At the r2SCAN+rVV10 level, SiH3Cl adsorbed on amorphous HfO2 with 6.7 OH/nm² (lateral cell area: 1.19 nm²) (remark: one patch of a glass that a learned potential made) shows a shortest distance from the molecule's Si to the surface's O of 1.83 Å, a shortest distance from the molecule's Cl to the surface's H of 1.96 Å, a Δd_max(Si–Cl)/d0 upon adsorption of 15 % and a total Bader charge of the adsorbed molecule of 0.03 e.